DFT results

## matlockite-type bismuth oxychloride, H interstitial defect
DD-RSH-CAM results
trap level Et − Ev (−/+): 3.81 eV
trap depth Ec − Et (−/+): 0.25 eV